First-principles data

monoclinic MnNiTe4 (P2/m, no. 10) by HSE06 → D(E) averaged from about 0.4 eV below to about 0.4 eV above EF 0.347 states/eV per atom, spin polarisation near the Fermi level 51.73 %, maximum site-projected spin moment 4.043 Bohr magnetons
tetragonal YLuAl2 (P4/mmm, no. 123) by HSE06 → D(E) averaged from about 0.4 eV below to about 0.4 eV above EF 0.346 states/eV per atom, frequency of the highest optical mode at Γ in the computed cell 293.5 cm-1, alloy formation enthalpy from the Pm-3m parent compounds YAl and LuAl 3.846 meV atom⁻¹
tetragonal MoIr (P4/mmm, no. 123) by optPBE-vdW → D(E) averaged from about 0.4 eV below to about 0.4 eV above EF 0.656 states/eV per atom
orthorhombic ordered Hf0.5Zr0.5AuAl (Amm2, no. 38) by HSE06 (remark: doubtful: the cells may differ in a second way, such as a distortion that only some of them made, so their differences needn't come from the stated change) → D(E) averaged from about 0.4 eV below to about 0.4 eV above EF 0.225 states/eV per atom
tetragonal MoPtO4 (I4_1md, no. 109), on the lattice of MnPtO4 by PBEsol → D(E) averaged from about 0.4 eV below to about 0.4 eV above EF 0.528 states/eV per atom
monoclinic V2CrFe (C2, no. 5) by HSE06 → D(E) averaged from about 0.4 eV below to about 0.4 eV above EF 0.464 states/eV per atom
orthorhombic TiAlNb2O8 (C222, no. 21) by HSE06 (remark: doubtful: the run may have ended in a false, metastable or unconverged electronic or spin state) → D(E) averaged from about 0.4 eV below to about 0.4 eV above EF 0.239 states/eV per atom, frequency of the highest optical mode at Γ in the computed cell 778.2 cm-1, alloy formation enthalpy from the I-4m2 parent compounds TiNbO4 and AlNbO4 5.141 meV atom⁻¹
PdCd2 (I4/mcm), on the lattice of PdIn2 by mBEEF → D(E) averaged from about 0.4 eV below to about 0.4 eV above EF 0.294 states/eV per atom
tetragonal Fe2CoGe (P4/mmm, no. 123) by PBEsol → D(E) averaged from about 0.4 eV below to about 0.4 eV above EF 0.977 states/eV per atom, spin polarisation near the Fermi level -48.70 %, frequency of the highest optical mode at Γ in the computed cell 304.4 cm-1, maximum site-projected spin moment 2.240 Bohr magnetons
Ca3LaPd2Zn4 (C2) by r2SCAN → D(E) averaged from about 0.4 eV below to about 0.4 eV above EF 0.509 states/eV per atom, polycrystalline shear modulus in the Voigt-Reuss-Hill approximation 22.95 GPa, Young's modulus E in the Hill approximation 60.59 GPa, frequency of the highest optical mode at Γ in the computed cell 237.7 cm-1, alloy formation enthalpy from the Immm parent compounds Ca2PdZn2 and La2PdZn2 4.701 meV atom⁻¹, ν_VRH 0.320
triclinic Pt5Sn (P-1, no. 2) by vdW-DF3-opt2 → D(E) averaged from about 0.4 eV below to about 0.4 eV above EF 0.810 states/eV per atom
ZrMo2N3 (R32) by WC → D(E) averaged from about 0.4 eV below to about 0.4 eV above EF 0.487 states/eV per atom
rhombohedral SrY2Al9 (R-3m, no. 166), on the lattice of LaY2Al9 by HSE06 → D(E) averaged from about 0.4 eV below to about 0.4 eV above EF 0.383 states/eV per atom
monoclinic CdTe5 (P2/m, no. 10), on the lattice of MnTe5 by PBEsol → D(E) averaged from about 0.4 eV below to about 0.4 eV above EF 0.457 states/eV per atom, frequency of the highest optical mode at Γ in the computed cell 139.2 cm-1
orthorhombic Co4Pt2Ni2Al3Si (Fmm2, no. 42) by PBEsol → D(E) averaged from about 0.4 eV below to about 0.4 eV above EF 1.093 states/eV per atom, polycrystalline shear modulus in the Voigt-Reuss-Hill approximation 26.54 GPa, Young's modulus E in the Hill approximation 75.41 GPa, frequency of the highest optical mode at Γ in the computed cell 436.4 cm-1, maximum site-projected spin moment 0.510 Bohr magnetons, alloy formation enthalpy from the P-4m2 parent compounds Co2PtNiSi2 and Co2PtNiAl2 -7.410 meV atom⁻¹
tetragonal TaGa2Al3 (P-4m2, no. 115) by optB88-vdW → D(E) averaged from about 0.4 eV below to about 0.4 eV above EF 0.416 states/eV per atom
Hf2Ti2SSe7 (P3m1), +2% biaxial strain in the (0001) plane, other dimensions held by rVV10 → D(E) averaged from about 0.4 eV below to about 0.4 eV above EF 0.329 states/eV per atom, E(ε) − E(0) 7.584 meV atom⁻¹, mean in-plane stress (negative in compression) 2.475 GPa
orthorhombic ordered In0.5Al0.5GaPBi (Amm2, no. 38) by r2SCAN+D4 → D(E) averaged from about 0.4 eV below to about 0.4 eV above EF 0.069 states/eV per atom
trigonal Ta2TiSi3C6 (P3m1, no. 156), +1.2% shear strain between [0001] and [11-20] by LDA → D(E) averaged from about 0.4 eV below to about 0.4 eV above EF 0.317 states/eV per atom
tetragonal La4SnPb3O4 (I4mm, no. 107) by LDA (remark: doubtful) → D(E) averaged from about 0.4 eV below to about 0.4 eV above EF 0.302 states/eV per atom
orthorhombic NbRh2Zn (Immm, no. 71) by LDA → D(E) averaged from about 0.4 eV below to about 0.4 eV above EF 0.786 states/eV per atom
orthorhombic Mn2InB2 (Cmmm, no. 65) by vdW-DF → D(E) averaged from about 0.4 eV below to about 0.4 eV above EF 0.711 states/eV per atom
tetragonal YAg3P (P4mm, no. 99) by WC → D(E) averaged from about 0.4 eV below to about 0.4 eV above EF 0.363 states/eV per atom
Ca3YLu2Ni6 (Cmmm) by r2SCAN+rVV10 → D(E) averaged from about 0.4 eV below to about 0.4 eV above EF 0.572 states/eV per atom
monoclinic Y2ZrC3 (C2/m, no. 12) by r2SCAN → D(E) averaged from about 0.4 eV below to about 0.4 eV above EF 0.612 states/eV per atom, frequency of the highest optical mode at Γ in the computed cell 561.3 cm-1
orthorhombic Ca2Pt5AuAl4 (Cmmm, no. 65), +1.5% uniaxial strain along [001] by HSE06 (remark: doubtful) → D(E) averaged from about 0.4 eV below to about 0.4 eV above EF 0.261 states/eV per atom, E(ε) − E(0) 2.922 meV atom⁻¹
Ti2NbSi2 (P4/mbm) by HSE06 → D(E) averaged from about 0.4 eV below to about 0.4 eV above EF 0.364 states/eV per atom
rhombohedral BaPd4O8 (R-3m, no. 166) by PBEsol (remark: doubtful: a missing or small moment may come from starting with too little spin, or none) → D(E) averaged from about 0.4 eV below to about 0.4 eV above EF 0.824 states/eV per atom
trigonal Ta2Nb3VC6 (P3m1, no. 156) by HSEsol → D(E) averaged from about 0.4 eV below to about 0.4 eV above EF 0.304 states/eV per atom
tetragonal ZrTi2AgN (P4/mmm, no. 123) by rev-vdW-DF2 → D(E) averaged from about 0.4 eV below to about 0.4 eV above EF 0.826 states/eV per atom
pyrite-type PtSb2, -2.25% biaxial strain in the (001) plane, other dimensions held by r2SCAN → D(E) averaged from about 0.4 eV below to about 0.4 eV above EF 0.115 states/eV per atom, E(ε) − E(0) 23.06 meV atom⁻¹, mean in-plane stress (negative in compression) -7.620 GPa
trigonal MnAl2Pd9 (P-3m1, no. 164) by LDA → D(E) averaged from about 0.4 eV below to about 0.4 eV above EF 0.814 states/eV per atom, spin polarisation near the Fermi level 8.93 %, maximum site-projected spin moment 3.702 Bohr magnetons